Simulation summary

We ran r2SCAN + transition-state theory with a kT/h prefactor on a carbon dangling bond back-bonded to three silicon atoms near the interface of SiO2 with the (11-20) face of 4H-SiC (0.8 Å into the 4H-SiC from interface 2, total charge 0, reaction: C• + H2 → C-H + H) (remark: one path at one site in one model; the same calculation in HSE06 missed its lab check) and found that its log10 of the zero-point-energy-corrected forward reaction frequency in Hz (s⁻¹) at 125 °C is 2.4, its log10 of the zero-point-energy-corrected forward reaction frequency in Hz (s⁻¹) at 400 °C is 6.9, its log10 of the ZPE-corrected reverse rate constant in s⁻¹ at 125 °C is 6.3 and its log10 of the ZPE-corrected reverse rate constant in s⁻¹ at 400 °C is 9.2.